Simulation summary

bare Cu(111) slab, surface Cu atom (bonded to 9 Cu, and to C of the adsorbate; level with the adsorbate-free surface's top heavy atom) beside the adsorbed product of the step aniline → NHPh* + H* (aniline dissociates at a bond to H), coverage 1.14 per nm² by r²SCAN on r²SCAN+rVV10 geometries (remark: the product may have lower forms) => Q_Bader of Cu (ground state) 0.10 e, Bader charge of Cu with the core hole (hole charge included) 0.59 e